Calculated properties

In4NPAs2 (R3m), (11-20) surface, 4.1 Å film; PBEsol; calculated lowest direct band-gap energy E_dir 1.560 eV
Ti₂AlKO₆(1 1 0) surface (Amm2, no. 38), 6.4 Å thin film; LDA; calculated lowest direct band-gap energy E_dir 0.499 eV
VScAs₂Br₂ (Pm, no. 6); rev-vdW-DF2; calculated lowest direct band-gap energy E_dir 0.656 eV
Zn₂STe(11-20) surface (P3m1, no. 156), 8.1 Å thin film; vdW-DF2; calculated lowest direct band-gap energy E_dir 1.578 eV